DFT results

When the O-site N dopant in a-InGaZnO₄ (fourfold O site in the pristine host, with Zn at 1.91 Å and In at 2.16, 2.16 and 2.29 Å) is calculated with HSE06 (relaxed in HSE06) (remark: a learned potential made the glass; not checked against measurements, and a related check on crystals missed; the RPA puts such levels lower in energy; one site in one model), the transition level below conduction band (+1/-1) is 1.19 eV.